Computed values

Compound & Space group & Case & Functional & Remark & Result \\
\hline
MgCdCu$_{3}$Ga & P6$_{3}$mc & - & r2SCAN & - & V/N 14.6 Å³/atom \\
SrHg$_{2}$In$_{2}$ & I4/mmm & Cd$_{In}$ center, 1 out of 10 & SOGGA11 & doubtful: it includes the strain energy of another functional's geometry & substitution energy 0.07 eV \\